DFT results

Within OFR2, BaRu$_{2}$SiP in I4mm (under uniaxial strain of -3% in the [001] direction) is found to have an average volume per atom of 19.3 Å^3/atom.